Computed values

We ran PBEsol on HSE06 geometries on interstitial Fe in diamond-cubic Ge (Fd-3m) (at the measured lattice, charge +1, spin 3/2, about C3v symmetry, nucleus: Ge with 4 Ge at 2.43 to 2.49 Å and 1 Fe at 2.57 Å, 2.57 Å from the atom with the most spin) (remark: the isotropic part lacks core polarization) and found that its isotropic ⁷³Ge hyperfine coupling a is 0.39 MHz and its axial ⁷³Ge hyperfine coupling b (A∥ = a + 2b) is 0.40 MHz.